Calculated properties

With r²SCAN+rVV10, we obtain for CrGa₂S₄ in P3̄m1 (-1.5% biaxial strain in the (0001) plane) an out-of-plane strain ε⊥ for the (0001) orientation of 0.915 %. With DFT-r2SCAN, we obtain for ZnSe in P3m1 (+1% biaxial strain in the (0001) plane) an out-of-plane strain ε⊥ for the (0001) orientation of -0.592 %. With DFT-HSE06, we obtain for InGa6P7 in R3m (-1% biaxial strain in the (0001) plane) an out-of-plane strain ε⊥ for the (0001) orientation of 0.459 %. Calculations on BeZnS2 in R3m (+1.6% biaxial strain in the (0001) plane) with DFT-r2SCAN yield an out-of-plane strain ε⊥ for the (0001) orientation of -0.779 %. With DFT-r2SCAN, we obtain for Mn₆N in P3̄1m (+1.6% biaxial strain in the (0001) plane) an out-of-plane strain ε⊥ for the (0001) orientation of -1.368 %. With DFT-r2SCAN, we obtain for Sc₂InAlN₄ in R3m (+2.25% biaxial strain in the (0001) plane) an out-of-plane strain ε⊥ for the (0001) orientation of -0.935 %. With DFT-r2SCAN, we obtain for InAlN₂ in R3̄m (+3.6% biaxial strain in the (0001) plane) an out-of-plane strain ε⊥ for the (0001) orientation of -1.302 %. With DFT-r2SCAN, we obtain for Ba₃B₂Ti₃O₁₂ in P6̄2m (+0.8% biaxial strain in the (0001) plane) an out-of-plane strain ε⊥ for the (0001) orientation of -0.628 %. With DFT-r2SCAN, we obtain for Ba2LaNbO6 in R-3 (+0.8% biaxial strain in the (0001) plane) an out-of-plane strain ε⊥ for the (0001) orientation of -0.764 %. Calculations on InAl₄N₅ in R3̄m (-0.8% biaxial strain in the (0001) plane) with DFT-r2SCAN yield an out-of-plane strain ε⊥ for the (0001) orientation of 0.192 %. With DFT-r2SCAN, we obtain for LaCuO₂ in P6₃/mmc (+0.5% biaxial strain in the (0001) plane) an out-of-plane strain ε⊥ for the (0001) orientation of -0.377 %. Calculations on skippenite (Bi2Se2Te) in R-3m (-1.5% biaxial strain in the (0001) plane) with r²SCAN+D3(BJ) yield an out-of-plane strain ε⊥ for the (0001) orientation of 1.688 %.